crystal; space group; case; theory; remark; result
HfCoNiSi₂; I4̄m2; +0.75% biaxial strain in the (100) plane; GGA-PBEsol; -; "length of lattice vector c 9.702 Å; density 8.869 g/cm³; mean distance to the closest neighbouring atom 2.360 Å; shortest Co–neighbor distance in the first coordination shell 2.237 Å; maximum first-shell bond length around cobalt 2.243 Å; out-of-plane strain ε_⊥ for the (100) orientation -0.749 %"
Cu₂TlS₂; I4/mmm; -; r²SCAN; doubtful: it includes the strain energy of another functional's geometry; formation energy per atom -0.36 eV/atom